compound	space group	case	method	remark	result
Al8NP7	P-4m2	-	PET-OMat-S (machine-learned potential)	-	formation energy from the elements -0.65 eV per atom
trigonal SnLaKF6	P3	-	r2SCAN	without LO-TO splitting	ω_max(Γ) 395 cm-1
orthorhombic MoW2Ti2Ta	Amm2	-	PBEsol	-	isotropic aggregate V_P 4.985 km/s; polycrystalline shear wave velocity 2.461 km/s; elastic-constant Debye temperature T_D 326.6 K
trigonal Al2Mo3Nb3C4	P3m1	-	PBEsol	-	V/N 12.7 Å^3/atom
YAgSn2S4	P2/m	-	PET-OMat-S (machine-learned potential)	-	formation energy from the elements -0.82 eV per atom
Lu2ZrInO	P4/mmm	on the lattice of Y2ZrInO	mBEEF	-	computed bandgap 0.00 eV
cubic Zn2Si	Fm-3m	-	MS-B86bl	-	electronic DOS in a window of about ±0.2 eV centered on the Fermi energy 0.213 states/eV per atom; mean Fermi velocity ⟨v_F⟩ 10.24 10⁵ m/s
hexagonal Cu6TaTi2	P6/mmm	-	EAM (force field)	-	lowest optical phonon frequency at Γ (imaginary shown as negative) -46.87 cm-1
Ru2CuAl9	P-3m1	-	HSE06	-	computed bandgap 0.00 eV
orthorhombic GaIn4PAs4	Imm2	-	HSE06	-	formation energy from the elements -0.36 eV per atom
CGe7	P3m1	-	r2SCAN	-	V/N 20.1 Å^3/atom
CaNiBN	P4/nmm	-	PET-OMAD-S (machine-learned potential)	without LO-TO splitting	ω_max(Γ) 1266 cm-1
CsSbI6	R-3m	-	PBEsol+D3(BJ)	without LO-TO splitting	ω_max(Γ) 149 cm-1
tetragonal Ga2InZr	I-4m2	-	MACE-MPA-0 (machine-learned potential)	-	formation energy from the elements -0.38 eV per atom
Zr3Sn	Cmcm	on the lattice of Ti3Sn	PBEsol	-	electronic DOS in a window of about ±0.2 eV centered on the Fermi energy 0.599 states/eV per atom
tetragonal CoMo	P4/mmm	+1% biaxial strain in the (001) plane	BEEF-vdW	-	electronic DOS in a window of about ±0.2 eV centered on the Fermi energy 0.750 states/eV per atom; mean Fermi velocity ⟨v_F⟩ 4.633 10⁵ m/s; elastic strain energy 3.328 meV/atom; average in-plane stress (σ_xx + σ_yy)/2 (tensile > 0) 4.233 GPa
Pt4Cu	I4/m	-	HISS	-	bulk modulus B 245 GPa
Hf2WAu	P4/mmm	-	HSE12s	-	lowest optical phonon frequency at Γ (imaginary shown as negative) 88.67 cm-1
rhombohedral Cd3Mg2S5	R3m	+0.75% biaxial strain in the (0001) plane	PBEsol	-	low-frequency dielectric constant 8.4
rhombohedral NbHfBN	R3m	on the lattice of HfNbCN	r2SCAN	-	electronic DOS in a window of about ±0.2 eV centered on the Fermi energy 0.337 states/eV per atom; mean Fermi velocity ⟨v_F⟩ 6.011 10⁵ m/s; orientationally averaged unscreened plasma frequency 5.616 eV; in-plane Drude plasma frequency 5.703 eV; ω_p ∥ c 5.440 eV; ρ_0λ averaged over transport directions 10.15 10⁻¹⁶ Ω m²
tetragonal Cd2AsI	I-42d	at 3 GPa	r2SCAN	-	computed bandgap 1.25 eV
orthorhombic GaTi2B3	Imm2	-	RPA@r2SCAN	-	formation energy from the elements -0.54 eV per atom
orthorhombic Cu2PbO3	Cmmm	-	HSE12	without LO-TO splitting	ω_max(Γ) 593 cm-1
cubic MoMgSrBaO6	F-43m	at 5 GPa	TASK	-	computed bandgap 2.89 eV
cubic MoKCs2Br6	Fm-3m	-	HSEsol	-	computed bandgap 3.22 eV
tetragonal AgZn5	P4/mmm	-	r2SCAN	-	mass density 8.186 g/cm³; nearest-neighbor distance averaged over all atoms 2.711 angstrom; unit-cell parameter a 2.759 angstrom; c-axis lattice parameter 11.58 angstrom; Zn-site bond length averaged over the 12 nearest neighbours 2.738 angstrom
monoclinic AlWSe4	C2/m	-	HSE06	-	computed bandgap 0.00 eV
tetragonal AgNb8	I4/mmm	-	PBEsol	-	electronic DOS in a window of about ±0.2 eV centered on the Fermi energy 0.954 states/eV per atom; polycrystalline shear modulus in the Voigt-Reuss-Hill approximation 44.02 GPa; Young's modulus (Voigt–Reuss–Hill average) 122.0 GPa; elastic constant C11 230.1 GPa; elastic constant C12 168.6 GPa; elastic constant C13 138.1 GPa
tetragonal Cu2BeSiS4	I-42m	+2% biaxial strain in the (100) plane	HSE06	-	computed bandgap 2.73 eV
tetragonal ScAl2CrN	P4/mmm	-	HSE06	doubtful: it relaxed to a cell whose proportions differ from the given one's by over 8%	magnetization M 0.50 Bohr magnetons per atom
Ag2LaInSi	I4mm	-	r2SCAN	-	mass density 7.468 g/cm³; nearest-neighbor distance averaged over all atoms 2.751 angstrom; unit-cell parameter a 4.417 angstrom; c-axis lattice parameter 11.34 angstrom; Ag-site bond length averaged over the 8 nearest neighbours 2.907 angstrom
rhombohedral MoPbF6	R-3	-	HSE06	-	magnetization M 0.25 Bohr magnetons per atom